Computed values

| compound | symmetry | theory | result |
|---|---|---|---|
| GaMoSbSe5 | P1 | r²SCAN+rVV10 | atomic volume 25.2 Å3/atom |
| Mn2Ti3N5 | R-3m | DFT (r2SCAN) | E_form -1.35 eV per atom |
| Ta4Nb2Mn7H3 | R32 | DFT (r2SCAN) | bulk modulus B0 135 GPa |
| In2SnO2 | I4/mmm | r²SCAN+rVV10 | atomic volume 20.4 Å3/atom |